monoclinic Sn8TeSe7 (space group Cm, No. 8) by r2SCAN+rVV10 -> crystal density 6.033 g/cm^3, average nearest-neighbor distance 2.768 Å, a 9.205 Å, length of lattice vector b 8.343 Å, c lattice constant 11.69 Å, angle β between the conventional lattice vectors a and c 90.00 °